Co migration by the vacancy mechanism in IrO2 (P42/mnm) (on Ir's site, paired with a vacancy of Ir) was studied in optB86b-vdW on r2SCAN geometries (remark: not checked against measurements; a lower path may be missing; activation energies built on it missed their lab check), where its energy barrier for migration parallel to [1-10] equals 4.06 eV, its upper bound on the migration barrier for three-dimensional diffusion equals 4.06 eV and its highest saddle-point energy for solute jumps, relative to the most stable solute–vacancy pair equals 2.10 eV.

Within harmonic transition-state theory on r2SCAN+rVV10//rev-vdW-DF2, the reaction CO* → C* + O* on Ru/Si-terminated CsCl-type RuSi(110) precovered with 14.4 Si per nm² (0.97 nm² cell) (remark: the same calculation in rev-vdW-DF2 missed its lab check on clean surfaces' barriers; an adsorbed state may be short-lived; the surface itself rearranges) is found to have a log10 of the forward rate constant in s⁻¹ at 200 °C of 1.0, a log10 of the forward rate constant in s⁻¹ at 300 °C of 3.0 and a log10 of the forward rate constant in s⁻¹ at 400 °C of 4.4.

Within r2SCAN on HSE06 geometries, a Sc dopant on a Hf site adjacent to a Si dopant on a Hf site in monoclinic HfO2 (P2_1/c) (charge -2, spin 1/2, about C1 symmetry, nucleus: Sc with 7 O at 2.05 to 2.31 Å, part of the defect, 2.88 Å from the atom with the most spin) is found to have a local spin population from Voronoi analysis of 0.002 electrons.

Within scalar-relativistic PBE0, an isolated system of one neutral hafnium atom and one neutral mercury atom (lowest electronic state found, relative to the separate atoms) (remark: not checked against measurements; lacks spin-orbit coupling, which matters here) is found to have a pair potential V(r) at r = 1.8 Å of 11.56 eV, a pair potential V(r) at r = 2 Å of 5.084 eV, a pair potential V(r) at r = 2.2 Å of 2.014 eV, a pair potential V(r) at r = 2.4 Å of 0.602 eV, a pair potential V(r) at r = 2.6 Å of 0.001 eV and a pair potential V(r) at r = 2.8 Å of -0.213 eV.

A Mo atom (in C12H31MoN4; bonded to 4 N, and to O of the surface) of reacted Mo(NtBu)2(NMe2)2 (turned into C12H31MoN4 (with H from the slab, on O)) on Si(100)-(2×1):H,OH with one of each on every dimer and all OH along the same edge of the row (coverage 0.42 per nm²) was studied in r2SCAN+rVV10 (remark: the surface is metastable, as it has a lower form; other products may be lower), where its min. Mo-N bond distance equals 1.75 Å, its Mo-N bond length (max) equals 2.30 Å, its r(Mo_ads–O_surf) equals 1.99 Å and its z coordinate relative to the highest non-hydrogen atom of the slab without adsorbate equals 2.0 Å.

Within ωB97M-V/SMD//B3LYP-D4, the aqueous cleavage of the Ge-O bond of GeH2(GeH3)-OH (a cluster model of germanium) by acid hydrolysis with H3O⁺ (3 further explicit waters, etchant at 1 mol/L, associative path) (remark: this method missed its lab check) is found to have a Gibbs free energy of the reactant complex relative to the separated reactants at 25 °C of 15.2 kJ mol⁻¹, a Gibbs free energy of the intermediate (adduct) relative to the separated reactants at 25 °C of 19.0 kJ mol⁻¹ and a free energy of the product complex with respect to the isolated reactants at 25 °C of 19.4 kJ mol⁻¹.

Within HSE06 hybrid DFT, Cr on Zr's site in monoclinic ZrO2 (P21/c) (charge 0, spin 1, about C1 symmetry, nucleus: O with 1 Cr at 1.79 Å and 2 Zr at 2.25 to 2.27 Å, 1.79 Å from the atom with the most spin) is found to have an integrated p spin density inside the atomic PAW sphere of -0.067 electrons.

Within rev-vdW-DF2//r2SCAN+rVV10, the reaction H2O(g) → OH* + H* (dissociative adsorption) at the two atoms of one dimer (bare Ge and bare Ge) on 2×1-reconstructed Ge(001), otherwise Cl-terminated (2.56 nm² cell) (remark: not checked against measurements) is found to have an E_ads of the unreacted molecule (negative = bound) of -1.08 eV and an energy of reaction, from isolated reactants to product of -0.98 eV.